DFT results

* W2PtNi (Pmm2): DFT (PBEsol) bulk modulus K 305 GPa
* Ga1 La2 Rh1 (P4/mmm): r2SCAN meta-GGA density of electronic states g(E) within roughly 0.2 eV on either side of the Fermi level 0.760 states/eV per atom, average band velocity magnitude at EF 4.228 10⁵ m/s, polarization-averaged intraband plasma energy 4.476 eV, ħω_p,ab 4.202 eV, ħω_p,c 4.981 eV, direction-averaged resistivity scaling figure of merit (ρ0λ) 12.49 10⁻¹⁶ Ω m²
* Co1 Ga3 Ni2 (P4/mmm), at 2 GPa: DFT (PBEsol) (remark: without LO-TO splitting) highest optical phonon frequency at Γ 243 1/cm
* Cu2 Ga1 Pd1 (P4/mmm): DFT (PBEsol) Debye temperature ΘD from the average sound velocity 329.6 K
* As4 In4 S1 Zn1 (R3m), at the lattice parameters of ZnIn4P4S: r²SCAN+D4+SOC calculated bandgap 0.3 eV
* ScGaAl2N4 (Cmmm): PBE0 calculated Eg^dir 4.299 eV
* Hf2 N2 Nb1 (R-3m): OFR2 density of electronic states g(E) within roughly 0.2 eV on either side of the Fermi level 0.400 states/eV per atom
* Au1 Mg1 Ru1 Zr1 (P4mm): PET-OMat-S (machine-learned potential) C44 51.21 GPa, Hill-averaged Poisson ratio 0.328, longitudinal wave velocity of the polycrystalline aggregate 4.242 km/s, polycrystalline shear wave velocity 2.144 km/s, Debye temperature ΘD from the average sound velocity 273.9 K
* NbPtIr4 (F-43m): PET-OMat-S (machine-learned potential) lowest zone-center optical phonon frequency (negative if imaginary) -90.08 1/cm
* F3 Na3 O3 W1 (R3), [0001] axis strained uniaxially by +1.2%: DFT-LDA total energy per atom referenced to zero strain 0.212 meV per atom, uniaxial tensile stress (negative in compression) 0.668 GPa
* Hg1 Pb3 Sn2 Te6 (C2/m): DFT (PBEsol) (remark: without LO-TO splitting) highest optical phonon frequency at Γ 112 1/cm
* Hf1 Mn1 Ti4 (P-1): r2SCAN meta-GGA calculated bandgap 0.0 eV
* LaCoPoO6 (P312), +4.5% biaxial strain in the (0001) plane: WC calculated bandgap 0.6 eV
* WB4 (P63/mmc): HSE06 hybrid DFT density of electronic states g(E) within roughly 0.2 eV on either side of the Fermi level 0.086 states/eV per atom
* Co1 Ga1 (P213): DFT-LDA calculated bandgap 0.0 eV
* Ag1 Li2 Zn1 (P4/mmm), at 6 GPa: r2SCAN meta-GGA volume per atom 13 A^3/atom
* Au1 Ni1 Sn2 (P-3m1): DFT-LDA volume per atom 19 A^3/atom
* Ca1 Mg1 S1 Se1 (Amm2), under uniaxial strain of -3.6% in the [010] direction, other dimensions fixed: r2SCAN meta-GGA lowest zone-center optical phonon frequency (negative if imaginary) -119.4 1/cm
* Ca2 I1 O6 Tl1 (R3): r²SCAN+D3(BJ) formation enthalpy -1.8 eV/atom
* As2 Cl2 Hg3 (P-1): r²SCAN+D3(BJ)-ATM+SOC formation enthalpy -0.4 eV/atom
* Ti1 W1 (Amm2): DFT-LDA density of electronic states g(E) within roughly 0.2 eV on either side of the Fermi level 1.186 states/eV per atom
* Al1 Ba2 Bi1 O6 (Fm-3m): DFT (PBEsol) lowest zone-center optical phonon frequency (negative if imaginary) 84.04 1/cm
* C2 Cu1 N2 S2 (C2/m): DFT-LDA net magnetization 0.0 μ_B/atom
* Cu1 Ga2 La1 Zn1 (I-4m2): DFT (PBEsol) C33 129.7 GPa, C44 50.94 GPa, polarization-averaged intraband plasma energy 5.426 eV, ħω_p,ab 5.173 eV, ħω_p,c 5.901 eV, direction-averaged resistivity scaling figure of merit (ρ0λ) 12.81 10⁻¹⁶ Ω m²